Relaxed structures from a DFT study of S on C's site at the C core of the basal 90° Shockley partial in SiC (P63mc)

They can include metastable forms and reference structures, such as a clean host or a free molecule. Learned potentials proposed many of the starting structures, and made any amorphous part.

The defect in the dipole's cell (C447SSi448, charge +1, net moment 1 μB), relaxed in r2SCAN:
896
Lattice="19.5304 -20.1947 -1.4829 17.7455 20.1947 1.5496 0 0 12.3107" pbc="T T T"
C 6.995 -2.966 -0.06
Si 5.297 -2.255 -0.064
C 19.092 -17.972 -0.023
Si 20.887 -17.346 -0.017
C 20.975 -15.452 0.001
C 15.684 -15.426 -0.01
Si 17.458 -14.805 -0.002
Si 22.766 -14.825 0.01
C 17.497 -12.911 0.017
C 22.81 -12.92 0.03
Si 15.735 -12.282 0.016
Si 21.038 -12.288 0.026
C 10.427 -10.412 0.023
C 15.737 -10.401 0.032
C 21.052 -10.392 0.041
Si 13.964 -9.788 0.032
Si 19.274 -9.765 0.04
C 8.646 -7.944 0.008
C 13.947 -7.908 0.049
Si 10.415 -7.354 0.033
C 31.811 -5.32 0.029
Si 6.928 -4.838 -0.022
Si 28.181 -4.576 0.036
C 33.731 -2.814 -0.001
C 28.17 -2.603 0.001
Si 31.963 -2.152 -0.019
Si 26.381 -12.31 0.05
C 26.397 -10.395 0.054
Si 24.617 -9.747 0.051
C 19.255 -7.868 0.056
C 24.617 -7.831 0.064
C 29.972 -7.827 0.052
Si 15.707 -7.278 0.058
Si 21.028 -7.234 0.063
Si 26.401 -7.178 0.066
C 10.403 -5.497 0.052
C 15.663 -5.394 0.082
C 20.976 -5.342 0.082
C 26.386 -5.257 0.079
Si 12.132 -4.851 0.088
Si 17.411 -4.739 0.083
Si 22.746 -4.695 0.091
C 12.077 -2.95 0.118
C 17.298 -2.842 0.104
C 22.631 -2.8 0.119
Si 10.296 -2.382 0.139
Si 15.513 -2.238 0.118
Si 20.809 -2.189 0.11
Si 26.231 -2.075 0.129
C 15.295 -0.343 0.139
C 20.59 -0.305 0.128
Si 18.792 0.322 0.115
Si 24.056 0.371 0.189
C 25.847 -0.22 0.297
Si 13.535 0.33 0.337
C 9.752 -0.555 0.453
C 8.218 -0.559 1.169
C 29.618 -0.196 1.303
Si 4.67 0.301 1.439
Si 31.406 0.385 1.428
Si 18.234 -17.335 1.517
C 23.643 -15.464 1.55
C 18.322 -15.443 1.534
Si 14.829 -14.779 1.531
Si 20.102 -14.813 1.542
Si 7.764 -7.343 1.543
C 7.776 -5.485 1.529
C 4.417 -2.879 1.48
C 30.996 -2.761 1.533
Si 7.859 -2.391 1.475
Si 2.691 -2.215 1.477
Si 34.662 -2.188 1.533
Si 29.208 -2.052 1.501
C 2.873 -0.318 1.456
C 34.868 -0.294 1.497
Si 36.668 0.331 1.515
C 4.898 2.192 1.469
C 31.581 2.274 1.501
Si 6.73 2.792 1.485
Si 33.354 2.879 1.517
Si 28.165 3.022 1.525
C 6.798 4.692 1.515
C 28.176 4.871 1.541
Si 29.946 5.451 1.54
C 12.203 9.772 1.548
Si 10.427 10.437 1.543
Si 15.773 10.405 1.549
C 15.797 12.306 1.532
C 21.098 12.287 1.539
Si 17.581 12.931 1.531
Si 22.869 12.894 1.542
Si 12.24 12.972 1.529
C 17.64 14.823 1.513
C 22.904 14.771 1.523
Si 14.096 15.483 1.507
Si 19.429 15.452 1.512
C 19.544 17.349 1.486
Si 17.799 17.994 1.482
C 14.854 -12.896 1.551
C 20.148 -12.914 1.561
C 25.481 -12.938 1.585
Si 13.089 -12.275 1.551
Si 18.381 -12.287 1.559
Si 23.706 -12.292 1.574
C 13.086 -10.407 1.566
C 18.39 -10.398 1.575
C 23.723 -10.388 1.586
Si 11.311 -9.806 1.564
Si 16.616 -9.774 1.576
Si 21.942 -9.756 1.584
Si 27.289 -9.745 1.596
C 11.301 -7.941 1.572
C 16.596 -7.884 1.593
C 21.931 -7.852 1.599
C 27.296 -7.819 1.601
Si 13.058 -7.31 1.589
Si 18.36 -7.251 1.598
Si 23.71 -7.211 1.605
Si 29.079 -7.171 1.59
C 13.026 -5.433 1.613
C 18.307 -5.361 1.618
C 23.671 -5.311 1.624
C 29.093 -5.238 1.577
Si 9.537 -4.909 1.6
Si 14.762 -4.768 1.618
Si 20.067 -4.718 1.625
Si 30.923 -4.662 1.565
Si 25.451 -4.646 1.628
C 14.661 -2.869 1.641
C 19.95 -2.824 1.646
Si 18.149 -2.208 1.645
C 10.488 2.1 1.631
C 15.94 2.197 1.628
C 21.254 2.23 1.636
C 26.429 2.392 1.636
Si 12.282 2.777 1.637
Si 17.709 2.84 1.625
Si 22.992 2.88 1.64
C 12.228 4.67 1.593
C 17.614 4.725 1.601
C 22.922 4.764 1.607
Si 8.607 5.297 1.567
Si 14.014 5.331 1.595
Si 19.381 5.368 1.601
Si 24.664 5.435 1.594
C 8.628 7.224 1.556
C 13.987 7.234 1.574
C 19.338 7.259 1.58
C 24.642 7.305 1.577
C 29.951 7.32 1.559
Si 12.198 7.86 1.563
Si 17.557 7.88 1.575
Si 22.869 7.899 1.578
Si 28.178 7.923 1.562
C 17.548 9.77 1.556
C 22.856 9.772 1.564
Si 21.088 10.401 1.558
Si 26.395 10.385 1.567
C 9.549 -3.074 1.655
C 25.358 -2.746 1.665
Si 12.877 -2.278 1.664
Si 23.499 -2.157 1.662
C 12.562 -0.391 1.741
C 17.947 -0.32 1.656
C 23.229 -0.279 1.714
Si 16.15 0.307 1.674
Si 21.435 0.339 1.671
Si 10.656 0.208 1.844
Si 26.627 0.546 1.879
Si 7.456 0.211 2.799
Si 28.831 0.549 2.806
C 5.589 -0.356 2.918
C 6.999 -2.98 3.024
Si 5.318 -2.252 3.004
C 32.23 -0.265 2.981
Si 2.037 0.323 2.995
Si 34.026 0.347 3.03
C 7.664 2.112 2.995
C 2.219 2.215 3.006
C 29.005 2.396 3.043
Si 4.029 2.835 3.009
Si 30.763 2.943 3.047
Si 16.773 15.463 3.049
C 16.888 17.361 3.027
C 19.089 -17.971 3.056
Si 20.883 -17.343 3.062
C 15.684 -15.426 3.067
C 20.973 -15.449 3.08
Si 17.457 -14.804 3.076
Si 22.763 -14.822 3.088
C 17.497 -12.911 3.094
C 22.809 -12.918 3.108
Si 15.734 -12.282 3.093
Si 21.037 -12.287 3.104
Si 26.383 -12.309 3.128
C 10.427 -10.413 3.1
C 15.736 -10.402 3.109
C 21.052 -10.392 3.119
C 26.397 -10.394 3.132
Si 13.964 -9.786 3.108
Si 19.274 -9.765 3.118
Si 24.618 -9.747 3.129
C 8.647 -7.946 3.087
C 13.946 -7.907 3.123
C 19.256 -7.868 3.134
C 24.617 -7.831 3.141
C 29.972 -7.826 3.13
Si 10.419 -7.356 3.113
Si 15.703 -7.269 3.131
Si 21.029 -7.234 3.14
Si 26.401 -7.177 3.143
C 10.413 -5.505 3.133
C 31.811 -5.319 3.107
Si 6.928 -4.851 3.06
Si 28.181 -4.576 3.114
C 33.73 -2.814 3.077
C 28.17 -2.603 3.079
Si 31.963 -2.152 3.059
C 34.197 2.237 3.055
Si 9.525 2.7 3.137
C 9.517 4.63 3.116
C 14.934 4.707 3.136
C 20.277 4.74 3.144
C 25.544 4.835 3.134
C 30.808 4.816 3.074
Si 5.913 5.344 3.052
Si 11.31 5.3 3.125
Si 16.71 5.354 3.136
Si 22.033 5.386 3.141
Si 27.299 5.468 3.091
C 11.305 7.219 3.105
C 16.669 7.25 3.116
C 21.995 7.271 3.12
C 27.293 7.33 3.1
Si 9.525 7.869 3.094
Si 14.883 7.872 3.11
Si 20.22 7.886 3.117
Si 25.519 7.917 3.112
C 9.535 9.789 3.083
C 14.88 9.769 3.091
C 20.206 9.769 3.099
C 25.51 9.779 3.107
Si 13.102 10.414 3.085
Si 18.436 10.404 3.093
Si 23.736 10.391 3.101
C 13.124 12.325 3.07
C 18.454 12.298 3.074
C 23.738 12.265 3.085
Si 14.917 12.942 3.068
Si 20.23 12.919 3.075
C 14.972 14.838 3.05
C 20.282 14.807 3.056
Si 22.061 15.421 3.058
C 15.655 -5.382 3.15
C 20.978 -5.342 3.159
C 26.386 -5.257 3.157
Si 12.141 -4.827 3.153
Si 17.405 -4.735 3.157
Si 22.747 -4.695 3.168
C 12.085 -2.939 3.188
C 17.291 -2.84 3.176
C 22.633 -2.8 3.196
Si 10.317 -2.402 3.222
Si 15.499 -2.227 3.182
Si 20.812 -2.189 3.187
Si 26.232 -2.076 3.207
C 15.268 -0.338 3.2
C 20.596 -0.304 3.204
Si 18.8 0.324 3.19
C 13.243 2.166 3.172
C 18.613 2.215 3.167
C 23.869 2.262 3.185
Si 15.022 2.819 3.164
Si 20.365 2.855 3.169
Si 25.571 2.973 3.173
Si 13.431 0.275 3.255
Si 24.056 0.371 3.267
C 25.847 -0.22 3.375
C 9.895 -0.568 3.51
C 8.305 -0.551 4.214
C 29.617 -0.195 4.381
Si 7.891 -2.385 4.54
C 2.917 -0.317 4.517
Si 4.746 0.296 4.484
Si 31.405 0.385 4.506
C 4.924 2.188 4.534
Si 6.764 2.773 4.542
C 17.982 19.89 4.543
Si 18.233 -17.334 4.595
C 23.646 -15.467 4.622
C 18.321 -15.442 4.613
Si 14.829 -14.78 4.609
Si 20.101 -14.812 4.62
C 14.854 -12.897 4.629
C 20.147 -12.913 4.639
Si 13.089 -12.276 4.628
Si 18.38 -12.287 4.637
C 13.087 -10.409 4.643
Si 11.313 -9.808 4.641
Si 7.766 -7.346 4.622
C 7.781 -5.488 4.609
Si 30.923 -4.661 4.643
C 4.431 -2.872 4.554
C 30.996 -2.761 4.611
Si 2.704 -2.213 4.551
Si 34.661 -2.187 4.612
Si 29.208 -2.052 4.579
C 34.866 -0.294 4.577
Si 36.664 0.332 4.595
C 31.58 2.274 4.579
Si 33.353 2.88 4.595
Si 28.164 3.022 4.603
C 6.81 4.681 4.584
C 28.176 4.87 4.619
Si 8.616 5.293 4.638
Si 29.946 5.45 4.618
C 8.63 7.222 4.631
C 29.951 7.32 4.637
Si 12.201 7.866 4.642
Si 28.178 7.923 4.64
C 12.204 9.776 4.626
C 17.549 9.77 4.635
C 22.855 9.771 4.642
Si 10.427 10.44 4.621
Si 15.774 10.407 4.628
Si 21.087 10.399 4.636
Si 26.396 10.384 4.645
C 15.797 12.307 4.61
C 21.097 12.285 4.617
Si 17.581 12.931 4.61
Si 22.868 12.889 4.62
Si 12.24 12.973 4.607
C 17.639 14.822 4.592
C 22.904 14.765 4.603
Si 14.096 15.483 4.586
Si 19.428 15.451 4.592
C 19.542 17.347 4.57
Si 17.798 17.994 4.564
C 25.482 -12.941 4.659
Si 23.707 -12.293 4.651
C 18.389 -10.397 4.652
C 23.724 -10.388 4.664
Si 16.616 -9.773 4.651
Si 21.942 -9.756 4.662
Si 27.289 -9.745 4.673
C 11.304 -7.945 4.65
C 16.595 -7.882 4.666
C 21.932 -7.852 4.677
C 27.296 -7.819 4.679
Si 13.059 -7.308 4.662
Si 18.36 -7.25 4.673
Si 23.71 -7.211 4.683
Si 29.079 -7.171 4.668
C 13.029 -5.431 4.682
C 18.307 -5.361 4.691
C 23.671 -5.312 4.701
C 29.093 -5.237 4.655
Si 9.544 -4.915 4.676
Si 14.764 -4.763 4.691
Si 20.067 -4.718 4.7
Si 25.451 -4.646 4.706
C 9.564 -3.083 4.735
C 14.667 -2.867 4.715
C 19.951 -2.824 4.72
C 25.358 -2.746 4.743
Si 12.883 -2.272 4.73
Si 18.15 -2.206 4.713
Si 23.499 -2.157 4.74
C 17.95 -0.319 4.721
Si 16.148 0.308 4.719
Si 21.437 0.339 4.748
C 10.51 2.089 4.712
C 15.949 2.2 4.702
C 21.254 2.23 4.714
C 26.429 2.391 4.714
Si 12.303 2.774 4.702
Si 17.712 2.841 4.701
Si 22.992 2.88 4.717
C 12.235 4.673 4.669
C 17.617 4.727 4.679
C 22.922 4.764 4.685
Si 14.02 5.334 4.67
Si 19.383 5.368 4.679
Si 24.664 5.435 4.672
C 13.99 7.238 4.651
C 19.339 7.26 4.659
C 24.642 7.305 4.655
Si 17.559 7.881 4.653
Si 22.869 7.899 4.657
C 12.594 -0.386 4.796
C 23.231 -0.279 4.791
Si 10.709 0.192 4.941
Si 26.626 0.546 4.958
Si 7.506 0.214 5.883
Si 28.83 0.549 5.885
C 5.625 -0.354 5.992
C 19.092 -17.971 6.131
Si 20.888 -17.344 6.134
C 15.684 -15.426 6.145
Si 6.937 -4.84 6.136
C 7.023 -2.963 6.099
Si 5.335 -2.247 6.078
Si 31.962 -2.152 6.137
C 32.228 -0.265 6.059
Si 2.057 0.322 6.058
Si 34.024 0.347 6.108
C 7.684 2.112 6.068
C 2.226 2.215 6.077
C 34.196 2.238 6.133
C 29.005 2.395 6.121
Si 4.039 2.831 6.075
Si 30.763 2.943 6.125
Si 5.918 5.339 6.121
C 13.124 12.326 6.149
Si 14.917 12.942 6.146
C 14.972 14.838 6.128
C 20.286 14.808 6.134
Si 22.066 15.425 6.134
Si 16.773 15.463 6.127
C 16.886 17.36 6.106
C 20.975 -15.451 6.155
Si 17.457 -14.804 6.153
Si 22.766 -14.825 6.163
C 17.497 -12.911 6.172
C 22.81 -12.92 6.184
Si 15.735 -12.282 6.171
Si 21.038 -12.288 6.181
Si 26.382 -12.31 6.203
C 10.427 -10.413 6.178
C 15.737 -10.403 6.186
C 21.052 -10.392 6.196
C 26.397 -10.395 6.209
Si 13.965 -9.789 6.183
Si 19.274 -9.765 6.195
Si 24.618 -9.747 6.206
C 8.648 -7.945 6.167
C 13.949 -7.912 6.195
C 19.256 -7.868 6.21
C 24.617 -7.831 6.219
C 29.972 -7.827 6.208
Si 10.422 -7.36 6.19
Si 15.705 -7.272 6.205
Si 21.028 -7.234 6.217
Si 26.401 -7.178 6.221
C 10.419 -5.51 6.21
C 15.66 -5.386 6.223
C 20.977 -5.342 6.235
C 26.386 -5.257 6.235
C 31.81 -5.32 6.185
Si 12.148 -4.835 6.222
Si 17.41 -4.737 6.231
Si 22.747 -4.695 6.245
Si 28.181 -4.576 6.192
C 17.304 -2.842 6.249
C 33.729 -2.814 6.155
C 28.17 -2.603 6.157
Si 15.519 -2.229 6.245
C 13.263 2.17 6.241
C 18.612 2.214 6.245
Si 9.546 2.701 6.207
Si 15.034 2.825 6.235
Si 20.365 2.854 6.248
C 9.524 4.632 6.19
C 14.94 4.712 6.214
C 20.277 4.739 6.223
C 25.544 4.835 6.212
C 30.808 4.816 6.152
Si 11.315 5.303 6.197
Si 16.714 5.357 6.213
Si 22.033 5.385 6.22
Si 27.299 5.468 6.168
C 11.307 7.222 6.182
C 16.671 7.252 6.194
C 21.996 7.271 6.199
C 27.293 7.33 6.177
Si 9.526 7.87 6.169
Si 14.884 7.874 6.187
Si 20.22 7.887 6.195
Si 25.519 7.916 6.19
C 9.535 9.79 6.16
C 14.88 9.771 6.17
C 20.206 9.769 6.178
C 25.51 9.778 6.185
Si 13.102 10.415 6.164
Si 18.436 10.405 6.171
Si 23.737 10.39 6.179
C 18.455 12.299 6.152
C 23.739 12.264 6.163
Si 20.232 12.92 6.153
C 12.103 -2.947 6.259
C 22.632 -2.8 6.273
Si 10.339 -2.406 6.294
Si 20.812 -2.19 6.262
Si 26.231 -2.076 6.285
C 15.317 -0.339 6.257
C 20.596 -0.305 6.28
Si 13.509 0.279 6.251
Si 18.8 0.323 6.26
Si 24.055 0.371 6.345
C 23.868 2.261 6.263
Si 25.571 2.973 6.25
C 25.846 -0.22 6.454
C 9.946 -0.567 6.588
C 8.35 -0.538 7.327
C 29.616 -0.195 7.459
Si 4.745 0.298 7.548
C 4.437 -2.869 7.625
Si 7.914 -2.368 7.623
Si 2.707 -2.212 7.623
C 2.918 -0.316 7.587
Si 31.405 0.385 7.584
C 4.923 2.189 7.603
Si 6.758 2.776 7.606
C 19.547 17.349 7.643
Si 17.802 17.994 7.639
C 17.993 19.89 7.613
Si 18.235 -17.335 7.671
C 23.647 -15.47 7.698
C 18.322 -15.443 7.69
Si 14.829 -14.779 7.687
Si 20.103 -14.814 7.697
C 14.854 -12.896 7.707
C 20.148 -12.915 7.716
C 25.483 -12.943 7.736
Si 13.09 -12.275 7.706
Si 18.381 -12.287 7.714
Si 23.707 -12.294 7.728
C 13.088 -10.408 7.721
C 18.39 -10.398 7.73
C 23.724 -10.389 7.741
Si 11.312 -9.809 7.72
Si 16.616 -9.774 7.728
Si 21.942 -9.756 7.739
C 11.305 -7.945 7.73
C 16.596 -7.885 7.742
Si 7.765 -7.34 7.7
Si 13.063 -7.321 7.734
Si 29.079 -7.172 7.745
C 7.782 -5.479 7.69
C 13.041 -5.451 7.748
C 29.092 -5.238 7.733
Si 9.548 -4.919 7.748
Si 30.923 -4.662 7.721
C 30.995 -2.761 7.688
Si 34.662 -2.187 7.688
Si 29.207 -2.052 7.657
C 34.869 -0.293 7.651
Si 36.669 0.332 7.667
C 31.58 2.274 7.657
Si 33.353 2.88 7.673
Si 28.164 3.022 7.681
C 6.809 4.683 7.655
C 12.241 4.68 7.743
C 28.176 4.87 7.696
Si 8.613 5.299 7.706
Si 14.023 5.338 7.744
Si 29.946 5.45 7.696
C 8.63 7.225 7.705
C 13.991 7.239 7.727
C 19.339 7.26 7.737
C 24.642 7.305 7.733
C 29.952 7.32 7.715
Si 12.201 7.863 7.721
Si 17.558 7.882 7.731
Si 22.869 7.899 7.735
Si 28.178 7.922 7.718
C 12.204 9.775 7.705
C 17.549 9.771 7.713
C 22.856 9.771 7.721
Si 10.427 10.438 7.699
Si 15.774 10.405 7.707
Si 21.088 10.401 7.714
Si 26.396 10.384 7.723
C 15.797 12.307 7.689
C 21.1 12.288 7.695
Si 17.582 12.931 7.688
Si 22.871 12.894 7.697
Si 12.24 12.973 7.685
C 17.641 14.823 7.669
C 22.911 14.772 7.679
Si 14.095 15.483 7.663
Si 19.431 15.453 7.668
Si 27.289 -9.747 7.751
C 21.931 -7.852 7.755
C 27.296 -7.82 7.757
Si 18.36 -7.251 7.751
Si 23.71 -7.211 7.761
C 18.308 -5.362 7.768
C 23.67 -5.312 7.779
Si 14.775 -4.777 7.763
Si 20.068 -4.719 7.777
Si 25.45 -4.646 7.784
C 9.58 -3.09 7.803
C 14.695 -2.879 7.784
C 19.953 -2.825 7.799
C 25.357 -2.746 7.821
Si 12.926 -2.292 7.782
Si 18.155 -2.21 7.789
Si 23.497 -2.157 7.818
C 12.716 -0.394 7.785
C 17.96 -0.322 7.8
Si 16.173 0.307 7.783
Si 21.432 0.339 7.827
C 10.534 2.098 7.783
C 15.947 2.198 7.784
C 21.252 2.23 7.793
C 26.429 2.392 7.792
Si 12.311 2.792 7.761
Si 17.714 2.841 7.781
Si 22.991 2.879 7.795
C 17.616 4.727 7.759
C 22.921 4.764 7.763
Si 19.383 5.368 7.757
Si 24.664 5.435 7.75
C 23.227 -0.279 7.87
Si 10.894 0.213 7.928
Si 26.626 0.546 8.036
Si 7.468 0.233 9.004
Si 28.83 0.549 8.963
C 5.595 -0.349 9.065
C 32.23 -0.265 9.136
Si 2.051 0.322 9.129
C 7.658 2.129 9.137
Si 4.038 2.828 9.149
C 19.093 -17.972 9.208
Si 20.888 -17.347 9.212
C 20.976 -15.452 9.233
C 15.684 -15.426 9.223
Si 17.458 -14.805 9.231
Si 22.767 -14.826 9.241
C 17.497 -12.911 9.25
Si 15.735 -12.282 9.248
C 8.647 -7.945 9.243
Si 6.943 -4.818 9.217
C 7.029 -2.927 9.181
C 33.73 -2.814 9.232
C 28.17 -2.603 9.235
Si 5.328 -2.239 9.152
Si 31.963 -2.151 9.214
Si 13.604 0.337 9.182
Si 34.027 0.347 9.184
C 2.227 2.213 9.152
C 34.197 2.237 9.21
C 29.005 2.396 9.199
Si 30.763 2.943 9.203
C 30.808 4.816 9.23
Si 5.918 5.337 9.197
Si 27.299 5.469 9.246
Si 9.525 7.865 9.247
C 9.535 9.786 9.238
C 14.879 9.766 9.249
Si 13.102 10.414 9.242
Si 18.437 10.405 9.249
C 13.124 12.325 9.226
C 18.457 12.3 9.23
C 23.74 12.268 9.241
Si 14.917 12.942 9.224
Si 20.234 12.922 9.23
C 14.972 14.838 9.206
C 20.289 14.811 9.211
Si 22.069 15.43 9.209
Si 16.773 15.464 9.204
C 16.887 17.361 9.181
C 22.811 -12.921 9.262
Si 21.038 -12.288 9.259
Si 26.382 -12.312 9.281
C 10.427 -10.412 9.257
C 15.737 -10.401 9.264
C 21.052 -10.393 9.274
C 26.397 -10.396 9.286
Si 13.965 -9.788 9.264
Si 19.274 -9.765 9.273
Si 24.618 -9.748 9.284
C 13.947 -7.908 9.279
C 19.255 -7.868 9.289
C 24.617 -7.831 9.297
C 29.972 -7.828 9.285
Si 10.419 -7.36 9.27
Si 15.708 -7.28 9.283
Si 21.028 -7.235 9.296
Si 26.4 -7.178 9.299
C 10.416 -5.507 9.291
C 15.665 -5.396 9.299
C 20.976 -5.342 9.314
C 26.386 -5.258 9.312
C 31.81 -5.32 9.263
Si 12.159 -4.881 9.282
Si 17.414 -4.741 9.31
Si 22.746 -4.695 9.324
Si 28.181 -4.577 9.27
C 12.141 -3.013 9.306
C 17.307 -2.844 9.329
Si 10.393 -2.434 9.339
Si 15.526 -2.244 9.32
Si 20.809 -2.19 9.343
C 15.334 -0.346 9.339
Si 18.793 0.322 9.346
C 13.253 2.167 9.315
C 18.611 2.213 9.325
C 23.868 2.261 9.341
Si 9.506 2.718 9.26
Si 15.037 2.835 9.32
Si 20.365 2.853 9.326
Si 25.571 2.973 9.328
C 9.512 4.638 9.255
C 14.934 4.711 9.292
C 20.277 4.739 9.301
C 25.544 4.835 9.29
Si 11.307 5.289 9.275
Si 16.713 5.357 9.293
Si 22.033 5.385 9.298
C 11.306 7.212 9.261
C 16.669 7.251 9.273
C 21.995 7.271 9.277
C 27.293 7.33 9.255
Si 14.88 7.868 9.267
Si 20.22 7.887 9.273
Si 25.519 7.917 9.268
C 20.207 9.771 9.256
C 25.51 9.779 9.263
Si 23.737 10.393 9.257
C 22.631 -2.8 9.352
Si 26.231 -2.075 9.363
C 20.59 -0.306 9.362
Si 24.054 0.371 9.423
C 10.425 -0.606 9.48
C 25.845 -0.22 9.531
C 29.618 -0.196 10.537
C 8.027 -0.411 10.62
Si 4.709 0.295 10.632
Si 18.236 -17.335 10.749
C 4.428 -2.868 10.701
Si 7.875 -2.31 10.728
Si 2.698 -2.213 10.7
Si 29.208 -2.052 10.734
C 2.896 -0.318 10.662
C 34.869 -0.294 10.728
Si 36.669 0.331 10.744
Si 31.406 0.385 10.661
C 4.913 2.184 10.686
C 31.581 2.274 10.734
Si 6.746 2.777 10.698
C 6.805 4.682 10.738
C 17.641 14.823 10.746
Si 14.096 15.483 10.741
Si 19.43 15.453 10.744
C 19.546 17.349 10.716
Si 17.801 17.994 10.714
C 17.991 19.89 10.687
C 23.645 -15.469 10.778
C 18.322 -15.444 10.767
Si 14.829 -14.779 10.765
Si 20.104 -14.814 10.774
C 14.854 -12.896 10.784
C 20.148 -12.915 10.793
C 25.482 -12.941 10.815
Si 13.089 -12.275 10.784
Si 18.381 -12.288 10.792
Si 23.707 -12.293 10.806
C 13.087 -10.407 10.8
C 18.39 -10.398 10.808
C 23.724 -10.389 10.819
Si 11.312 -9.808 10.798
Si 16.616 -9.774 10.808
Si 21.942 -9.756 10.817
Si 27.289 -9.747 10.828
C 11.304 -7.943 10.809
C 16.595 -7.884 10.824
C 21.931 -7.852 10.832
C 27.296 -7.82 10.834
Si 7.768 -7.336 10.775
Si 13.061 -7.316 10.823
Si 18.36 -7.252 10.831
Si 23.71 -7.211 10.838
Si 29.079 -7.172 10.823
C 7.784 -5.473 10.763
C 13.035 -5.433 10.847
C 18.306 -5.361 10.849
C 29.093 -5.238 10.81
Si 9.54 -4.885 10.824
Si 14.795 -4.807 10.849
Si 30.923 -4.662 10.798
C 30.996 -2.761 10.766
Si 34.662 -2.187 10.765
Si 33.354 2.88 10.75
Si 28.164 3.022 10.759
C 12.205 4.615 10.824
C 17.615 4.725 10.836
C 22.921 4.763 10.84
C 28.176 4.871 10.774
Si 8.609 5.293 10.788
Si 14.001 5.31 10.826
Si 19.382 5.368 10.835
Si 24.664 5.435 10.828
Si 29.946 5.451 10.773
C 8.629 7.22 10.785
C 13.98 7.221 10.806
C 19.338 7.259 10.814
C 24.642 7.305 10.811
C 29.952 7.321 10.792
Si 12.196 7.859 10.798
Si 17.557 7.881 10.809
Si 22.869 7.9 10.812
Si 28.178 7.923 10.796
C 12.203 9.772 10.782
C 17.549 9.77 10.79
C 22.856 9.773 10.798
Si 10.427 10.436 10.776
Si 15.774 10.405 10.784
Si 21.089 10.403 10.791
Si 26.395 10.385 10.801
C 15.798 12.306 10.766
C 21.103 12.291 10.773
Si 17.582 12.931 10.765
Si 22.875 12.901 10.775
Si 12.24 12.972 10.763
C 22.916 14.783 10.756
C 23.67 -5.312 10.857
Si 20.067 -4.719 10.857
Si 25.45 -4.646 10.862
C 9.562 -3.028 10.863
C 14.723 -2.911 10.873
C 19.949 -2.824 10.879
C 25.357 -2.746 10.898
Si 12.942 -2.546 10.873
Si 18.148 -2.208 10.875
Si 23.497 -2.157 10.896
S 12.539 -0.417 10.914
C 17.939 -0.32 10.888
C 23.227 -0.279 10.948
Si 16.141 0.314 10.893
Si 21.432 0.339 10.906
C 10.342 2.053 10.855
C 15.941 2.201 10.864
C 21.253 2.23 10.87
C 26.429 2.392 10.869
Si 12.232 2.688 10.855
Si 17.712 2.84 10.86
Si 22.991 2.879 10.873
Si 9.776 0.196 10.978
Si 26.626 0.546 11.112
Si 28.831 0.549 12.04
Si 7.236 0.238 12.146
C 5.464 -0.355 12.203
C 32.231 -0.265 12.214
Si 2.045 0.32 12.216
C 2.223 2.211 12.233
Si 4.033 2.829 12.235
Si 34.027 0.347 12.262
C 7.602 2.124 12.262
C 34.198 2.237 12.287
C 29.005 2.396 12.276
Si 30.764 2.943 12.28
C 30.809 4.817 12.307
Si 5.916 5.34 12.28
Si 27.299 5.469 12.324
C 11.304 7.207 12.336
C 16.667 7.249 12.349
C 27.293 7.33 12.333
Si 9.524 7.864 12.325
Si 14.878 7.866 12.342
Si 25.519 7.917 12.346
C 9.535 9.785 12.316
C 14.878 9.765 12.323
C 20.207 9.771 12.332
C 25.51 9.779 12.34
Si 13.102 10.413 12.318
Si 18.437 10.405 12.326
Si 23.738 10.394 12.334
C 13.124 12.324 12.303
C 18.456 12.3 12.307
C 23.741 12.271 12.318
Si 14.917 12.942 12.301
Si 20.232 12.922 12.307
C 14.972 14.838 12.283
C 20.286 14.811 12.288
Si 22.065 15.43 12.286
Si 16.774 15.464 12.281
C 16.888 17.361 12.258
C 13.236 2.161 12.416
C 18.611 2.213 12.402
C 23.869 2.261 12.418
Si 9.472 2.713 12.381
Si 15.025 2.828 12.395
Si 20.365 2.854 12.404
Si 25.571 2.973 12.406
C 9.5 4.633 12.352
C 14.929 4.706 12.37
C 20.277 4.739 12.378
C 25.544 4.835 12.368
Si 11.3 5.283 12.355
Si 16.709 5.355 12.369
Si 22.033 5.385 12.375
C 21.995 7.271 12.354
Si 20.22 7.887 12.35
C 17.987 19.889 13.768
